Computed values

[rev-vdW-DF2] C1 Lu4 O2 Se2 [R-3m, rhombohedral]: density = 9.63 g/cm³
[r²SCAN+U+rVV10] CuVBr4 [Cmcm]: density = 4.90 g/cm³
[r²SCAN] Ba2AuBi2 [Ibam]: density = 7.57 g/cm³, energy above competing phases = 122 meV/atom, cohesive energy = 3.29 eV/atom, states at Fermi level = 0.52 per eV per atom
[r²SCAN] WP2 [C2/m]: density = 9.26 g/cm³, energy above competing phases = 21 meV/atom, cohesive energy = 5.30 eV/atom, states at Fermi level = 0.25 per eV per atom [experimental value: density 9.3 g/cm³ (α)]
[r²SCAN] Li4SnS4 [I-42m]: density = 2.37 g/cm³, cohesive energy = 3.54 eV/atom [experimental value: Li4SnS4 (orthorhombic, Pnma): density 2.6 g/cm³ (100 K, X-ray density)]
[r²SCAN+D4] Br1 H6 P1 Si1 [Cm, monoclinic]: density = 1.78 g/cm³, energy above competing phases = 11 meV/atom
[PBE] Pd1 Pt1 Si1 [P-62m, hexagonal]: density = 12.40 g/cm³, cohesive energy = 5.32 eV/atom, states at Fermi level = 0.19 per eV per atom
[r²SCAN+U] Co2 Na1 O4 [Pmm2, orthorhombic]: density = 4.55 g/cm³, energy above competing phases = 25 meV/atom
[r²SCAN+rVV10] Fe2 Si3 [P4/mmm, tetragonal]: density = 5.74 g/cm³, cohesive energy = 5.13 eV/atom, states at Fermi level = 0.309 per eV per atom
[r²SCAN] Ti4MoAl5 [P4/m]: density = 4.44 g/cm³, cohesive energy = 4.64 eV/atom, states at Fermi level = 0.63 per eV per atom
[r²SCAN] Bi6 K1 Sr2 [Cmcm, orthorhombic]: density = 7.78 g/cm³, energy above competing phases = 45 meV/atom, cohesive energy = 2.56 eV/atom, states at Fermi level = 0.43 per eV per atom
[r²SCAN+U] Co1 F6 K2 Pd1 [P-1, triclinic]: density = 4.04 g/cm³, energy above competing phases = 49 meV/atom
[r²SCAN] Eu1 Lu2 Pt2 [Cmmm, orthorhombic]: density = 11.71 g/cm³, energy above competing phases = 91 meV/atom, cohesive energy = 5.47 eV/atom, states at Fermi level = 0.73 per eV per atom
[r²SCAN] MgW3H5 [R3m]: density = 12.52 g/cm³, energy above competing phases = 181 meV/atom, cohesive energy = 4.05 eV/atom, states at Fermi level = 0.33 per eV per atom
[r²SCAN+rVV10] orthorhombic lanthanum yttrium oxide [Pnma, orthorhombic]: density = 6.05 g/cm³, energy above competing phases = 12 meV/atom, cohesive energy = 7.24 eV/atom
[r²SCAN+rVV10] Br6 Ca2 In1 Rb1 [Pmn21, orthorhombic]: density = 3.79 g/cm³, energy above competing phases = 13 meV/atom, cohesive energy = 3.62 eV/atom